Calculated properties

| Formula | Symmetry | Case | Functional | Remark | Result |
|---|---|---|---|---|---|
| CeCoGeH | - | thin (100)-oriented layer, ~10 Å thick | DFT-PBEsol | - | lattice parameter a 3.962 Å; b-axis lattice constant 7.200 Å; thickness d from the bottommost to the topmost atom 8.161 Å |
| intermetallic TiIrPdCu(110) surface | F-43m | 10.7 Å thick | rev-vdW-DF2 | doubtful: it includes the strain energy of another functional's geometry | E_surf 2.17 J/m^2 |
| vanadium selenide V5Se4 | I4/m | (110)-oriented surface, 13.0 Å thick | DFT-r2SCAN | - | avg. NN distance rNN 2.481 Å; slab thickness between the outermost nuclei 11.11 Å; smallest interatomic separation 2.452 Å |
| intermetallic Ca2Pd4InSn | P-3m1 | - | DFT-r2SCAN | - | formation enthalpy -0.74 eV per atom |